First-principles data

compound & case & method & remark & result \\
\hline
methyl-functionalized amorphous SiO$_2$ (model of SiOCH) with 2.8 Si-CH$_3$/nm² and 1.4 OH/nm² & reaction OH* + pyrrole → NC4H4* + H2O, in-plane cell area 1.45 nm² & ωB97M-V//r²SCAN+rVV10 & not checked against measurements; one patch of a glass that a learned potential made; the slab may have a lower form & reaction energy from the separated reactants to the adsorbed products -0.04 eV; reaction energy from the separated reactants to the separated products 0.32 eV; energy cost of desorbing the volatile by-product 0.36 eV \\
the reaction HBr* → Br* + H* on N-terminated ε-TaN(10-11) & - & RPBE//rev-vdW-DF2 & not checked against measurements & reaction energy for separately adsorbed reactants and products -2.65 eV \\
bare TiN(100) & reaction Hf(NEtMe)4 → C12H31HfN4* + H* (by C-H scission, with the H going to the surface's N; Hf(NEtMe)4 = tetrakis(ethylmethylamido)hafnium), 1.16 nm² cell & optB88-vdW//r²SCAN+rVV10 & not checked against measurements & reaction energy from the separated reactants to the adsorbed products -1.48 eV \\
CNH* → CN* + H* on the Si/Ti-terminated C54-TiSi$_2$(131) surface (lattice parameters a < b < c) & - & RPBE//rev-vdW-DF2 & not checked against measurements & reaction energy for separately adsorbed reactants and products 0.09 eV \\
dissociation of adsorbed C$_2$H$_5$ into adsorbed CH$_3$CH and an adsorbed H atom on Al-terminated γ-TiAl(110) & - & RPBE//rev-vdW-DF2 & not checked against measurements & reaction energy for separately adsorbed reactants and products -0.04 eV \\
reaction HMe-amd* → Me-amd* + H* on Al/Ir-terminated IrAl(110) & HMe-amd: N,N'-dimethylacetamidine, Me-amd: N,N'-dimethylacetamidinate & optB88-vdW//rev-vdW-DF2 & not checked against measurements & reaction energy for separately adsorbed reactants and products -0.40 eV \\
the reaction Ni(CH2CHCH2)(Cp)* → Ni(CH2CHCH2)* + (Cp)* on Al/Ni-terminated NiAl(110) precovered with 12.8 Al per nm² & 0.94 nm² cell & rev-vdW-DF2 & this method puts whole depositions too far uphill; the surface itself rearranges & reaction energy for separately adsorbed reactants and products -2.25 eV \\
the reaction HCOOH* → HCOO* + H* on Mo(111) & - & RPBE//rev-vdW-DF2 & not checked against measurements & reaction energy for separately adsorbed reactants and products -1.08 eV \\
the reaction CCHCHCHCCH2CH2CHO* → CCHCHCHCCH2CH2CO* + H* on Rh(111) & - & r²SCAN+rVV10//rev-vdW-DF2 & not checked against measurements; the slab's lower magnetic state isn't used & reaction energy for separately adsorbed reactants and products -0.73 eV \\
the reaction SiHCH2CHCH2* → SiCH2CHCH2* + H* on Si-terminated IrSi(011) (axes b < a < c) & - & r²SCAN+rVV10//rev-vdW-DF2 & not checked against measurements & reaction energy for separately adsorbed reactants and products 0.13 eV \\
hydroxylated anatase TiO$_2$(001) surface with 4.7 terminal OH per square nanometre & etch step *Ti + *OH + HF(g) + HF(g) → *Ti-F + HF(g) + H2O(g) (HF turning OH into H2O, with a second HF as the proton's relay), 1.28 nm² slab cell & ωB97M-V//r²SCAN+rVV10 & not checked against measurements; other bonds change too & reaction energy from the separated reactants to the separated products -0.42 eV; energy of reaction from the isolated reactants to the adsorbed products, without desorption -1.09 eV; ΔE$_{des}$ for both gaseous products 0.67 eV \\
hydroxylated monoclinic HfO$_2$($\bar{1}$11) with 2.3 terminal and 2.3 bridging OH/nm² & reaction O-H* + O-Hf(NMe2)3* → (O)2Hf(NMe2)2* + HNMe2 (later ligand exchange; following O-H* + Hf(NMe2)4 → O-Hf(NMe2)3* + HNMe2; the grafted Hf is bonded to two O of the surface), in-plane supercell area 1.31 nm² & rev-vdW-DF2//r²SCAN+rVV10 & not checked against measurements & reaction energy with products at infinite separation 1.58 eV; energy of reaction to the separated products, best of the sites examined 0.95 eV; ΔE$_{rxn}$ (adsorbed products, before desorption) 0.52 eV; energy needed to release the adsorbed product into the gas phase 1.06 eV \\
reaction CoCp(CO)* → Co(Cp)* + CO* on Si-terminated CoSi2(111) & - & RPBE//rev-vdW-DF2 & this method puts whole depositions too far uphill & reaction energy for separately adsorbed reactants and products -1.17 eV \\
elementary step CH$_3$CO* + * → CH$_2$CO* + H* on Ni(111) & - & rev-vdW-DF2 & not checked against measurements & reaction energy for separately adsorbed reactants and products 0.20 eV \\
reaction cyclo[CH2CH2CH2CHCH2CH2CHCH]* → cod* + H* on Si-terminated PtSi(011) (axes b < a < c) & cod: 1,5-cyclooctadiene & RPBE//rev-vdW-DF2 & not checked against measurements & reaction energy for separately adsorbed reactants and products -0.40 eV \\
carbon-depositing step COH* → OH* + C* on the (111) face of platinum & - & rev-vdW-DF2 & not checked against measurements & reaction energy for separately adsorbed reactants and products 1.29 eV \\
CH$_2$CH(a) → CH$_2$C(a) + H(a) on the Si-terminated (112) face of the tetragonal polymorph of WSi$_2$ & - & r²SCAN+rVV10//rev-vdW-DF2 & not checked against measurements; the surface itself rearranges & reaction energy for separately adsorbed reactants and products -0.21 eV \\
elementary step CH$_3$CH$_2$CH$_2$CH$_2$* + * → CH$_3$CH$_2$CH$_2$CH* + H* on Ru(0001) & - & optB88-vdW//rev-vdW-DF2 & not checked against measurements & reaction energy for separately adsorbed reactants and products -0.35 eV \\
loss of one Br atom from adsorbed SiBr$_4$ to the surface, forming SiBr$_3$* and Br*, on Si-terminated NbSi$_2$(10$\bar{1}$2) & - & RPBE//rev-vdW-DF2 & not checked against measurements & reaction energy for separately adsorbed reactants and products -0.97 eV \\
a-SiC:H with 42 at.% H (modeled as Si$_{40}$C$_{44}$H$_{60}$) & reaction Si-Si + NH3 → Si-NH2 + H-Si of one molecule with one Si-Si bond, one 2.47 Å bond screened for low saddle-point energy, nearest neighbours 3 C plus 1 Si for the attacked Si and 3 C plus 1 Si for the leaving Si, whose remaining bonds lie 101°, 110° and 119° from this one & r²SCAN on r²SCAN+rVV10 geometries & the same calculation in r2SCAN+rVV10 missed its lab check on reaction energies; the glass is a bond-switching model & product-state energy with the free molecule plus empty glass as the zero of energy (negative = more stable) 0.36 eV \\
N(CH$_3$)$_2$ transfer from adsorbed Al(N(CH$_3$)$_2$)Cl to the Al/Sc-terminated Al$_3$Sc(111) surface leaving adsorbed AlCl & - & rev-vdW-DF2 & this method puts whole depositions too far uphill & reaction energy for separately adsorbed reactants and products 0.37 eV \\
the reaction Ir(Me-amd)(CO)* → Ir(Me-amd)* + CO* on Ir(111) & Me-amd: N,N'-dimethylacetamidinate & RPBE//rev-vdW-DF2 & this method puts whole depositions too far uphill & reaction energy for separately adsorbed reactants and products -0.70 eV \\
clean Cu(100) & reaction H2 → H* + H*, in-plane cell area 1.01 nm² & optB88-vdW//r²SCAN+rVV10 & not checked against measurements & reaction energy from the separated reactants to the adsorbed products -0.18 eV \\
porous carbon-doped oxide (SiCOH) with a methyl-to-silicon ratio of 2:3 (Si$_{27}$C$_{18}$O$_{45}$H$_{54}$ supercell) & reaction Si-O + HCl → Si-Cl + H-O of one molecule with one Si-O bond, mean from a sample of 3 typical bonds & PBE0-D3(BJ) on r²SCAN+rVV10 geometries & the same calculation in r2SCAN+rVV10 missed its lab check on reaction energies; the glass is a bond-switching model & product-state energy with the free molecule plus empty glass as the zero of energy (negative = more stable) 0.45 eV \\